DFT results

Crystal, Symmetry, System, Functional, Remark, V_rel [Å³]
TiAl, P4/mmm, "Cl migration by the interstitial mechanism, at the highest saddle for diffusion in three dimensions, Cl next to 3 Al and 3 Ti, host Al/Ti displaced off the lattice sites", r2SCAN, "run without spin, though r2SCAN would give the crystal moments; rough, from a coarse k-mesh", 23.6